With r²SCANh, we obtain for InS (Pnnm) (+1.12% shear strain between [010] and [100]) a calculated band gap E_g of 2.30 eV. As measured, unstrained InS (orthorhombic, Pnnm) has a band gap of 1.9 eV.

With HISS, we obtain for Sr4Ag6AlGa (Fmm2) a calculated band gap E_g of 0.00 eV.